Calculated properties

- interstitial O in the Σ11 (113)[1-10] symmetric tilt GB of CaF2-structured NiSi2, area per solute atom of 0.72 nm²: RPBE (remark: not checked against measurements) energy of the solute at its most stable segregation site minus that at an interstitial site in bulk NiSi2 -1.59 eV
- interstitial H at the coincidence interface of Si-terminated NiSi2(111) with Ti-terminated TiN(111), one solute per 0.88 nm² of interface, lattice-matched at 7:12 surface cells with a 10.9° twist, mismatch strain of -2.8% and -2.8% taken up by TiN: r2SCAN (remark: not checked against measurements; an idealized interface, with no sites tried inside the TiN) energy of the solute at its most stable segregation site minus that at an interstitial site in bulk NiSi2 -2.06 eV
- interstitial H at the coincidence interface of Si-terminated NiSi2(111) with Si-terminated 3C-SiC(111), one solute atom per 1.13 nm², matched at 9:13 surface cells, rotated by 13.9°, SiC strained by 2.9% and 2.9%: RPBE (remark: not checked against measurements; an idealized interface, with no sites tried inside the SiC) energy of the solute at its most stable segregation site minus that at an interstitial site in bulk NiSi2 -1.19 eV
- interstitial F at the metastable form of the coincidence interface of Si-terminated NiSi2(111) with O-terminated α-quartz SiO2(0001), one solute per 0.88 nm² of interface, lattice-matched at 7:4 surface cells with a 19.1° twist, mismatch strain of 2.4% and 2.4% taken up by SiO2: PBEsol (remark: not checked against measurements; an idealized interface, with no sites tried inside the SiO2; the partner has distorted; the clean interface may be only metastable) energy of the solute at its most stable segregation site minus that at an interstitial site in bulk NiSi2 -3.44 eV